A gain peak (mostly the O-H stretch of hydrogen-bonded OH bonded to two Hf; the lower in wavenumber of 2 such) in the infrared difference spectrum (after less before, reacting groups only, field normal to the surface, 20 cm-1 line width) of the step O-H* + HfCl4 → O-HfCl3* + HCl on (001) facet of monoclinic HfO2 hydroxylated to 7.6 bridging OH sites per nm² (computational cell 1.1 nm² in area) was studied in r²SCAN+rVV10 (remark: such values missed their lab check in r2SCAN+rVV10; the product may have lower forms), where its harmonic wavenumber equals 3050 cm-1.
The point defect Re_Si in alpha-Si3N4 (at the 6c position, 4 × N at ⟨d⟩ = 1.74 Å) was studied in DFT (r2SCAN) (remark: this charge state isn't settled), where its distance from the Re atom to its nearest neighbour, N (charge -3) equals 2.06 Å, its displacement of the Re atom from the lattice site (charge -3) equals 0.49 Å, its distance from the Re atom to its nearest neighbour, N (charge -4) equals 2.05 Å and its displacement of the Re atom from the lattice site (charge -4) equals 0.64 Å.
Within transition-state theory on ωB97M-V//r²SCAN+rVV10 with a CCSD(T) cluster correction, the reaction OH* + EtSH → SEt* + H2O (surface group's replacement) on α-cristobalite SiO2(101) with single silanols (one OH per surface Si) at 4.9 per nm² (slab model with a 1.63 nm² lateral cell) (remark: not checked against measurements) is found to have a log10 of the rate of crossing the barrier in s⁻¹ (from the gas at 1 Torr, per free site, 100 °C) of -16.6, a log10 of the rate of crossing the barrier in s⁻¹ (from the gas at 1 Torr, per free site, 200 °C) of -13.0, a log10 of the rate of crossing the barrier in s⁻¹ (from the gas at 1 Torr, per free site, 300 °C) of -10.6, a log10 of the rate of crossing the barrier in s⁻¹ (from the gas at 1 Torr, per free site, 400 °C) of -8.9, a log10 of the rate constant of crossing the barrier in s⁻¹ (from the adsorbed state, 100 °C) of -11.9 and a log10 of the rate constant of crossing the barrier in s⁻¹ (from the adsorbed state, 200 °C) of -6.8.
Within HSE06 on r²SCAN geometries, an O atom (neighbours Ga at 1.84 Å (which has 3 O), Ga at 1.94 Å (5 O), Ga at 1.99 Å (6 O); 2.9 Å from the defect) at an O vacancy (charge +1; the missing O was bonded to 3 Ga; nearest metals Ga at 1.6 Å, Ga at 1.9 Å, Ga at 2.3 Å, Ga at 3.0 Å and Ga at 3.7 Å) in amorphous Ga2O3 (remark: not checked against measurements; a learned potential made the glass; this form is never the stable one in HSE06) is found to have an isotropic ¹⁷O hyperfine coupling of -40.9 MHz, a principal ¹⁷O hyperfine value (smallest in size) of -30.6 MHz, a principal ¹⁷O hyperfine value (middle in size) of -31.2 MHz and a principal ¹⁷O hyperfine value (largest in size) of -61.0 MHz.
SiI2 adsorbed on Si/Ti-terminated C54-TiSi2(131) (axes a < b < c) was studied in optB88-vdW//rev-vdW-DF2 (remark: the same calculation in rev-vdW-DF2 missed its lab check; some starts fell apart, so it may be short-lived), where its adsorption energy (negative if bound) equals -3.09 eV and its formation energy (against HI(g), SiH4(g) and H2(g)) equals -3.21 eV.
the gas-phase reaction Zn(C2H5)I → ZnI + C2H5 was studied in RPBE//PBE0-D3(BJ) (remark: not checked against measurements), where its reaction enthalpy at 298 K equals 235.6 kJ/mol.
Within LAK ΔSCF on r²SCAN geometries, an In atom (with a share of the trapped electrons; neighbours O at 2.21, 2.23, 2.29, 2.33 and 2.60 Å; nearest metal Ga at 2.60 Å; 1.83 Å from the defect) at an O vacancy holding one H (charge -1; as H on metal; the missing O was bonded to 2 In and 1 Ga; nearest metals Ga at 1.5 Å, In at 1.8 Å, In at 2.3 Å, Zn at 3.1 Å and Zn at 3.2 Å) in InGaZnO4 quenched into the amorphous state at 3 K ps⁻¹ (remark: not checked against measurements; a learned potential made the glass; it may ionize in a larger cell; metals trap two of the electrons, and in HSE06 such forms are almost never as stable as charge +1; without the cell's charged background, about 0.2 eV higher per unit of positive charge) is found to have a core-level In 3d binding-energy shift (relative to its element's mean in the defect-free film) of -0.30 eV.
The point defect Na_Si in Si (under the most favourable growth conditions for the dopant, Δμ_Na = -0.14 eV and Δμ_Si = 0 eV relative to the elemental phases) was studied in r²SCAN with HSE06 band edges (remark: not checked against measurements), where its formation energy with Fermi level at valence band top (charge +1) equals 3.59 eV, its formation energy with Fermi level at valence band top (charge 0) equals 4.08 eV, its formation energy with Fermi level at valence band top (charge -1) equals 5.02 eV, its formation energy with Fermi level at valence band top (charge -2) equals 6.17 eV and its formation energy with Fermi level in mid gap equals 4.08 eV.
Within DFT (r2SCAN), an O atom (bonded to 4 In; 2.54 Å from the defect) at interstitial H (charge -1; as H on metal; nearest metals Zn at 1.7 Å, In at 2.0 Å, Ga at 2.5 Å, Zn at 3.0 Å and In at 3.1 Å) in amorphous In-Ga-Zn oxide (In:Ga:Zn = 4:2:3) (remark: such values missed their lab check; a learned potential made the glass; usually not the lowest form at this charge; includes a lasting rearrangement of the glass) is found to have a quadrupole coupling C_Q of ¹⁷O of 2.04 MHz and a field-gradient asymmetry η of 0.74.
polar orthorhombic (Pca21) HfO2 with In on 12.5% of the cation sites and compensating vacancies on 3.12% of the O sites (stress-free, one quasi-random Hf28In4O62 cell) was studied in DFT (PBEsol) (remark: not checked against measurements), where its mean optical permittivity equals 5.06.
Within RPBE//rev-vdW-DF2, the reaction CH3C(CH2)C(CH3)CH2O* → CH3C(CH2)C(CH3)CHO* + H* on Ru(10-15) (remark: not checked against measurements) is found to have a reaction energy (each species adsorbed separately) of -0.69 eV.
Within LAK + Boltzmann transport, Mo-terminated A15 Mo3Si(100) with a flat, clean surface (primitive surface cell) (remark: the same calculation in r2SCAN missed its lab check on pure metals) is found to have a diffuseness 1 - p of electron scattering (share of drift momentum lost, 0 if specular) of 0.097, an added resistivity times thickness per surface of a thick film (averaged over current directions) of 1.94 μΩ cm nm, an added resistivity times thickness per surface of a thick film (current along the less resistive of two perpendicular surface axes) of 1.79 μΩ cm nm, an added resistivity times thickness per surface of a thick film (current along the more resistive of two perpendicular surface axes) of 2.10 μΩ cm nm, a diffuseness 1 - p of electron scattering (share of drift momentum lost, 0 if specular) (before relaxation) of 0.117 and an added resistivity times thickness per surface of a thick film (if it were fully diffuse) of 20.15 μΩ cm nm.